Calculated properties

| compound | system | method | remark | result |
|---|---|---|---|---|
| Ir(CF3C(O)CC(CF3)O)(CO)2(a) → Ir(CO)2(a) + CF3C(O)CC(CF3)O(a) on iridium (111) | - | optB88-vdW//rev-vdW-DF2 | the same calculation in rev-vdW-DF2 missed its lab check; the barrier may be far too high, as the path may not begin at the reactant's lowest pose | activation barrier from the adsorbed reactant 0.45 eV |
| CH3CH(CH3)NC(CH3)(O)NCH(CH3)CH3* dissociation into CH3CH(CH3)NC(CH3)O* and CH3CH(CH3)N* on Cu(111) | - | rev-vdW-DF2 | this method missed its lab check | activation barrier from the adsorbed reactant 0.22 eV |
| reaction RhO(cod)* → RhO* + cod* on Rh(111) | cod: 1,5-cyclooctadiene | r2SCAN+rVV10//rev-vdW-DF2 | the same calculation in rev-vdW-DF2 missed its lab check; DFT didn't follow the whole path; the slab's lower magnetic state isn't used | activation barrier from the adsorbed reactant 1.83 eV |
| formation of CH2* and H* from adsorbed CH3 on (010)-oriented ScSi with Sc/Si surface termination (Miller indices for c < a < b) | - | optB88-vdW//rev-vdW-DF2 | the same calculation in rev-vdW-DF2 missed its lab check; the program warned about an electronic state | activation barrier from the adsorbed reactant 1.63 eV |
| the reaction CH3CH* → CH3* + CH* on Ru(0001) | - | rev-vdW-DF2 | this method missed its lab check | activation barrier from the adsorbed reactant 0.92 eV |
| reaction SiH2CH3* → CH3* + SiH2* on Ru/Si-terminated CsCl-type RuSi(110) | - | rev-vdW-DF2 | this method missed its lab check | activation barrier from the adsorbed reactant 1.26 eV |
| splitting of surface-bound Mo(OH) into surface-bound MoO and one hydrogen adatom on the molybdenum/silicon-terminated (110) face of tetragonal MoSi2 | - | r2SCAN+rVV10//rev-vdW-DF2 | the same calculation in rev-vdW-DF2 missed its lab check | activation barrier from the adsorbed reactant 1.23 eV |
| the reaction TiCpCl3* → TiCl3* + (Cp)* on Al-terminated γ-TiAl(110) | - | rev-vdW-DF2 | this method missed its lab check; DFT didn't follow the whole path; the saddle is mainly another motion than the bond's breaking | activation barrier from the adsorbed reactant 1.01 eV; energy of the transition state relative to the gas-phase reactant 0.08 eV |